Simulation summary

Crystal	Space group	Functional	Volume [Å³ per atom]
Cu2ZnSnSeTe3	Cm	DFT-PBEsol	27
ScNi2Si2	I4/mmm	DFT-PBEsol	14
Si3C	No. 157	DFT (LDA)	14
Na2Pt3Se4	Fmmm	vdW-DF-cx	23